Calculated properties

At the transition-state theory on rev-vdW-DF2//r²SCAN+rVV10 (no better than guessing on published processes) level, the initial uptake of bis(cyclopentadienyl)ruthenium with no inhibitor on bare Ru(0001) versus amorphous SiO2 with 4.1 OH per nm² (precursor at 10 Pa) (remark: this method missed its lab check on sticking probabilities; first steps on ideal surfaces, not a film's selectivity; one patch of a glass that a learned potential made; the slab has a lower form; this approach missed its lab check on selectivity; uptake on Ru(0001) may be too high) shows a log10 of the uptake rate ratio of Ru(0001) to SiO₂ at 150 °C of 18.1, a log10 of the uptake rate ratio of Ru(0001) to SiO₂ at 250 °C of 14.6 and a log10 of the uptake rate ratio of Ru(0001) to SiO₂ at 350 °C of 12.2.